Simulation summary

- Cl at the symmetric [1-100] tilt grain boundary with (11-22) boundary plane in hcp Ru, A = 0.95 nm² per solute: r²SCAN (remark: not checked against measurements; the host has moments that may be an artifact) surface segregation energy from a substitutional site in bulk Ru, solute at its most stable site on either fracture surface (negative if bound) -6.65 eV